Calculated properties

crystal  space group  functional  heat of formation [eV per atom]
chromium monogermanide (CrGe)  C2/m  DFT-r2SCAN  0.01